At the PBEsol + spin-orbit coupling + Landauer transport level, the WC (31-44) twin (remark: the same calculation in r2SCAN missed its lab check on pure metals' clean boundaries) shows a resistance-area product of 5.84 fΩ m², a mean electron reflection probability of 61.6 % and an area-normalised Landauer conductance, G/A of 0.1055 ×10¹⁵ S/m².